Simulation summary

At the G0W0@ωB97X-D3(BJ)//ωB97X-D3(BJ) level, gaseous NbCl5(NHMe2) (name: pentachloro(dimethylamine)niobium) (remark: not checked against measurements) shows a binding energy of occupied level 7 (counted from the highest, with levels of like energy grouped) of 13.4 eV, a binding energy of occupied level 8 (counted from the highest, with levels of like energy grouped) of 13.9 eV, a binding energy of occupied level 9 (counted from the highest, with levels of like energy grouped) of 14.0 eV, a binding energy of occupied level 10 (counted from the highest, with levels of like energy grouped) of 14.1 eV, a binding energy of occupied level 11 (counted from the highest, with levels of like energy grouped) of 14.4 eV and a binding energy of occupied level 12 (counted from the highest, with levels of like energy grouped) of 15.0 eV.
At the HSE06 (relaxed in HSE06) level, N on O's site in amorphous In-Ga oxide (In:Ga = 1:5) (remark: a learned potential made the glass; not checked against measurements, and a related check on crystals missed) shows a standard deviation over sites of the reaction energy of filling the O vacancy (from ½N2, charge 0 when empty and -1 when filled, Fermi level at the conduction band minimum) of 0.59 eV.
At the DFT-PBEsol level, the band of the antisymmetric deformation of CH3 bonded to N (2 modes per cell) at the reacting site after the step O-HfCl3* + MeNH2 → O-HfCl2(NHMe)* + HCl (earlier: HfCl4 binds at O-H and loses Cl as HCl) on hydroxylated (101) face of α-cristobalite SiO2 with 4.9 OH nm⁻² present as single silanols (computational cell 1.6 nm² in area) (remark: not checked against measurements; another conformer than in r2SCAN+rVV10; the product may have lower forms) shows an infrared intensity (per cell, field normal to the surface) of 7.2 km/mol.
At the RPBE//rev-vdW-DF2 level, the reaction Si2H6* → 2 SiH3* on Ni/Si-terminated NiSi(111) precovered with 1.9 acac per nm² (1.54 nm² cell, acac: acetylacetonate) (remark: not checked against measurements) shows a reaction energy (each species adsorbed separately) of -0.91 eV.
According to r2SCAN+rVV10 + SOC, an extra Si atom at an interstitial site inside free-standing monolayer WSi2N4 (remark: such values missed their lab check) has a transition level above valence band (+2/+1) of -0.54 eV, a transition level below conduction band (+2/+1) of 2.77 eV and a transition level relative to the vacuum level (+2/+1) of -5.76 eV.
At the DFT-PBEsol level, C diffusing along a symmetric Σ5 (210)[001] tilt boundary in BCC tungsten (remark: the same calculation in r2SCAN missed its lab check) shows an activation energy including any defect formation (along [1-20]) of 2.04 eV.
According to r2SCAN+rVV10, one CO2 molecule in GeSe2 with an amorphous structure (guest in the most stable position of one cell, its centre 2.96 Å from the nearest atom of the empty glass, nearest guest–host pair O–Se at 3.05 Å) (remark: not checked against measurements; a learned potential made the glass) has a solution energy (from the free gas, negative if bound) of -0.27 eV and a zero-point correction to the solution energy of 0.02 eV.
According to RPBE on rescaled r2SCAN geometries, a B interstitial in IrO2 (iridium dioxide) (space group P42/mnm) (B2H6/H2 atmosphere at 1 bar per gas, in the absence of compound formation) (remark: not checked against measurements; beyond the dilute limit, so only a formal value) has a log10 of the solubility in B atoms per host atom (100 °C) of 7.0, a log10 of the solubility in B atoms per host atom (400 °C) of 5.9 and a log10 of the solubility in B atoms per host atom (800 °C) of 5.6.
According to optB86b-vdW on r2SCAN geometries, interstitial Cu diffusion in NiSi2 (nickel disilicide) (space group Fm-3m) (remark: not checked against measurements) has a migration barrier (in all three dimensions) of 1.20 eV and a solution energy at the highest saddle (against bulk Cu) of 3.33 eV.
According to ωB97M-V//r2SCAN+rVV10, the reaction AsH2C(CH3)3(g) → AsHC(CH3)3* + H* (dissociative adsorption; AsHC(CH3)3 goes to the In atom and H to the P atom) at two bonded surface atoms (bare In and bare P) on clean InP(111)A-2×2 (1.80 nm² cell) (remark: not checked against measurements) has an adsorption energy before reaction (negative if bound) of -0.74 eV and a reaction energy (from the separated reactants to the product) of -0.99 eV.
At the harmonic transition-state theory on RPBE//rev-vdW-DF2 level, the surface reaction CH3OH_ads → CH3O_ads + H_ads on Rh(111) with 11.9 × 10¹⁴ cm⁻² of preadsorbed O (slab area 1.01 × 10⁻¹⁴ cm² per cell) shows a log10 of the forward rate constant in s⁻¹ (200 °C) of -1.9, a log10 of the forward rate constant in s⁻¹ (300 °C) of 0.7, a log10 of the forward rate constant in s⁻¹ (400 °C) of 2.5, a log10 of the backward rate constant in s⁻¹ (300 °C, per site at unit coverages) of 10.9 and a log10 of the reaction probability per collision from the gas (300 °C, if the layer doesn't block it) of -15.7.
According to transition-state theory on HSE06//r2SCAN+rVV10 with r2SCAN+rVV10's prefactor, a Si adatom on bare InAs(110) (remark: the same calculation in r2SCAN+rVV10 missed its lab check on barriers; the adatom is metastable, as it's lower once it enters or rearranges the surface) has a rate per path of hopping in the easiest direction (25 °C) of 620 s⁻¹, a rate per path of hopping in the easiest direction (100 °C) of 63000 s⁻¹, a rate per path of hopping in the easiest direction (250 °C) of 1.2e+07 s⁻¹ and a rate per path of hopping in the easiest direction (400 °C) of 2.3e+08 s⁻¹.
According to r2SCAN+rVV10, monoclinic (P21/c) HfO2 with Y on 3.12% of the cation sites and H on 1.56% of the anion sites (stress-free, one quasi-random Hf31YO63H cell) (remark: not checked against measurements) has a shortest edge of the pseudocubic cell of 5.102 Å, a middle edge of the pseudocubic cell of 5.184 Å and a longest edge of the pseudocubic cell of 5.273 Å.
At the RPBE//rev-vdW-DF2 level, the reaction SiH3N(CH3)2* → SiH2N(CH3)2* + H* on Si-terminated CoSi2(111) precovered with 3.4 (EtCp) per nm² (1.49 nm² cell) (remark: the layer has a lower arrangement that the search missed; the barrier may be too high, as the path starts above the reactants' lowest state; the clean surface was searched harder than the layer; it binds differently on the clean surface; the clean surface's cell may differ in width; the clean surface's value is doubtful) shows an energy of the transition state less that on the clean surface, both relative to the gas of 2.77 eV.
At the PBEsol on rescaled r2SCAN geometries level, a free-standing 2.44 nm diameter [100] nanowire of IrAl (space group Pm-3m) (104 atoms per repeat, as Al52Ir52) (remark: this method missed its lab check on elements' work functions) shows a work function of 4.35 eV.
At the harmonic transition-state theory on optB88-vdW//rev-vdW-DF2 level, the reaction Ru(acac)2(CO)2* → Ru(acac)(CO)2* + acac* on Ru(10-15) precovered with 1.2 acac per nm² (1.69 nm² cell, acac: acetylacetonate) (remark: the same calculation in rev-vdW-DF2 missed its lab check on clean surfaces' barriers; DFT didn't follow the whole path; may be too fast, as any rise to the separated fragments isn't counted) shows a log10 of the forward rate constant in s⁻¹ (200 °C) of 8.5, a log10 of the forward rate constant in s⁻¹ (300 °C) of 9.5, a log10 of the forward rate constant in s⁻¹ (400 °C) of 10.2 and a log10 of the reaction probability per collision from the gas (300 °C, if the layer doesn't block it) of 0.0.
According to DFT-r2SCAN, amorphous Al2SiO5 with one added Mo atom (in the 0 charge state, mean over the most stable site of each cell) (remark: not checked against measurements; a learned potential made the glass) has a solution energy (against bulk Mo) of 3.53 eV and a solution energy (against a free Mo atom) of -2.09 eV.
At the HSE06 (partly with r2SCAN force constants) + T-matrix and Boltzmann transport level, interstitial Si in alpha-Al2O3 (space group R-3c) (charge +2, no free-carrier scattering, 1e20 defects/cm³, 300 K, relaxation-time approximation) (remark: the same calculation in r2SCAN missed its lab check on dopants that give free carriers; the defect's scattering is probably a little low) shows a phonon frequency (below which 50% of the heat is carried) of 3.6 THz and a phonon mean free path (below which 50% of the heat is carried) of 59 nm.
According to binary-encounter-Bethe (BEB) theory on G0W0 levels//ωB97X-D3(BJ), gaseous ZrCl3(OSiH3) (name: trichloro(siloxo)zirconium) (remark: not checked against measurements) has a total electron-impact ionization cross section at 100 eV of 19.0 Å², a total electron-impact ionization cross section at 200 eV of 14.9 Å², a total electron-impact ionization cross section at 500 eV of 8.60 Å² and a total electron-impact ionization cross section at 1000 eV of 5.18 Å².
At the HSE06 on r2SCAN geometries level, AlAs (F-43m) with Be replacing 3.12% of the Al atoms (6.8×10²⁰ cm⁻³) (periodically repeated neutral dopants, lattice constants fixed at the undoped r2SCAN values, no SOC) (remark: not checked against measurements) shows a band velocity relative to the undoped band's (corrected for the array's band folding, at the Fermi surface) of 1.01, a spectral weight kept by the unfolded band (at the Fermi surface) of 97 %, a share of the band on Be (at the Fermi surface) of 1.1 % and a share of the band on the replaced atom before doping (at the Fermi surface) of 0.5 %.
At the r2SCAN-D4/SMD//B3LYP-D4 level, Si–Si scission by NH2O⁻(aq) at SiF-Si in a Si(111) cluster model (corner site, H-terminated Si10 cage) (3 added explicit waters, c(etchant) = 1 mol/L, along the associative path) (remark: this method missed its lab check; the change with temperature is unreliable) shows a log10 of the Eyring rate per bond in s⁻¹ (80 °C, 1 mol/L of etchant) of 4.5.
At the PBE0-D3(BJ)/SMD//B3LYP-D4 level, the splitting of the silicon model compound Si(OH)3-SiH3 at the Si-Si bond by the HF2⁻ anion in water (6 added explicit waters, c(etchant) = 1 mol/L, along the associative path) (remark: this method missed its lab check) shows a Gibbs energy of the intermediate relative to the separated reactants (adduct, 25 °C) of 34.6 kJ/mol.
According to DFT-r2SCAN, an O atom (bonded to 2 Ga and 1 Zn; 3.20 Å from the defect) at interstitial H (charge -1; as a hydroxyl; nearest metals Zn at 2.4 Å, Zn at 2.4 Å, Zn at 2.7 Å, Zn at 2.9 Å and Ga at 3.3 Å) in amorphous gallium-zinc oxide (1:2 Ga:Zn) (remark: not checked against measurements; a learned potential made the glass; metals trap two of the electrons, and in HSE06 such forms are almost never as stable as charge +1; includes a lasting rearrangement of the glass; without the cell's charged background, about 0.2 eV higher per unit of positive charge; with the core hole its sign may differ) has an initial-state O 1s binding-energy shift (relative to its element's mean in the defect-free film) of 0.09 eV and an initial-state O 1s binding-energy shift (relative to the same atom without the defect) of 0.11 eV.
At the ωB97M-V//r2SCAN+rVV10 level, the etch reaction YF3(s) + CO(g) → YF3(CO)(g) of bulk YF3 (space group Pnma) (remark: only r2SCAN+rVV10 has a lab check's verdict) shows an overall reaction energy per atom removed of 4.32 eV.